First-principles data

Ag2ZnSiS4 (Pmn2_1, orthorhombic) was studied in SCAN+rVV10, where its mean electron effective mass equals 0.22 m_e.

Ag4CaAs2 (R-3m) was studied in TM, where its density of states within about 0.2 eV of the Fermi level equals 0.123 states/eV per atom.

Within BEEF-vdW, RuAsP (Pmn2_1, orthorhombic) (+2% biaxial strain in the (001) plane) is found to have a volume of 16.6 Å³/atom.

Cs2MgPbSe4 (I-42m) was studied in PBEsol, where its bulk modulus equals 20 GPa.

Within r²SCAN, RbBiIn2I6 (R3, rhombohedral) is found to have a hole mass (harmonic mean over directions) of 0.782 m_e, an elastic constant C11 of 10.76 GPa, an elastic constant C12 of 10.10 GPa, an elastic constant C13 of 10.00 GPa and an elastic constant C33 of 13.35 GPa.

TaTiSi2C4 (P3m1, trigonal) was studied in r²SCAN, where its volume equals 12.0 Å³/atom.

Within B1WC, ZrTiPt2Si2 (P-4m2, tetragonal) is found to have a computed band gap of 1.90 eV.

Within r²SCAN, HfGaAl2 (I4/mmm, tetragonal) is found to have a density of 7.377 g/cm³, a mean distance to the nearest neighbour of 2.747 Å, a lattice constant a of 3.885 Å, a lattice constant c of 9.012 Å and a mean distance from the Hf site to its 12 nearest neighbours of 2.899 Å.

TaP (I4_1md, tetragonal) (-0.8% biaxial strain in the (001) plane) was studied in HSE06, where its volume equals 15.4 Å³/atom.

Within HSE06, CsSnF2Br (Cm, monoclinic) (-1.5% uniaxial strain along [010]) is found to have a computed band gap of 3.78 eV.

AuIn2 (Fm-3m, cubic) (+0.8% uniaxial strain along [111]) was studied in HSE06 (remark: without LO-TO splitting), where its highest zone-center phonon frequency equals 118 cm-1.

Within OFR2, LaPd3Au2 (P6/mmm, hexagonal) is found to have a volume of 19.0 Å³/atom.